PET-OMAD-S (machine-learned potential) gives LaYN2 [R-3m, no. 166] a ΔE relative to the C2/m configuration of -15.12 meV atom⁻¹. PBE predicts that Sn4SSeTe2 [P2/m, no. 10] (in the Ge4SSeTe2 lattice) has a theoretical band gap Eg of 0.00 eV. HSE06 predicts that Sr3CoFe2O6 [P4/mmm, no. 123] has a magnetization M of 0.84 μB/atom. optB86b-vdW predicts that Nb2Zr3N5 [R-3m, no. 166] (in the Hf2Zr3N5 lattice) has a density of states within about 0.2 eV of the Fermi energy of 0.410 states/eV per atom. PBEsol gives NbMnB4 [Pmmm, no. 47] (uniaxial ε_[010] = +3%, ε⊥ = 0) a density of states within about 0.4 eV of the Fermi energy of 0.418 states/eV per atom, a highest spin magnetic moment among all atomic sites of 2.157 μB, an E_strain of 9.645 meV atom⁻¹ and a uniaxial stress (+ tensile, − compressive) of 11.47 GPa. LDA predicts that HfSe2 [P-3m1] (on the lattice of HfS2) has a density of states within about 0.2 eV of the Fermi energy of 0.157 states/eV per atom and an avg. Fermi velocity vF of 4.266 10⁵ m/s. HSE03 predicts that CdN2 [Pna21, no. 33] has a theoretical minimum vertical band gap of 1.674 eV. PET-OMat-S (machine-learned potential) gives MnFeCoNi [Pmm2, no. 25] ((001)-plane biaxial strain: +1.6%) an E_strain of 5.538 meV atom⁻¹ and an average in-plane stress (σxx + σyy)/2 (tensile > 0) of 5.184 GPa. PET-MAD-S 1.6 (machine-learned potential) gives SnSiGe2 [Pm] (Pm order with 44% unlike pairs) an energy measured from that of the Pm ordering with an unlike-pair fraction of 56% of 14.78 meV atom⁻¹. r2SCAN gives Cr2WHfN4 [P3m1, no. 156] (remark: doubtful: it includes the strain energy of another functional's geometry) an enthalpy of formation of -0.64 eV/atom. PET-OMAD-S (machine-learned potential) predicts that Sc3Al2InN6 [P1] (P1 order) has a polycrystalline shear modulus in the Voigt-Reuss-Hill approximation of 118.6 GPa, an E_Hill of 290.7 GPa, a highest Γ-point phonon frequency of the simulation cell of 674.9 cm⁻¹, a ΔE relative to the Cm configuration of -5.229 meV atom⁻¹, a νH of 0.225 and a polycrystalline longitudinal elastic wave velocity vl of 8.093 km/s. PBEsol gives Si5C3 [R3m, no. 160] (pressurized to 2 GPa) a density of states within about 0.2 eV of the Fermi energy of 0.290 states/eV per atom.